unpassivated monoclinic WO3(001) surface, reaction H2O → OH* + H* (dissociative adsorption), surface supercell of 1.08 nm² by r2SCAN+rVV10 → net charge of the reacting W atom from Bader analysis of the transition state 3.16 e, net charge of the reacting H atom from Bader analysis of the transition state 0.64 e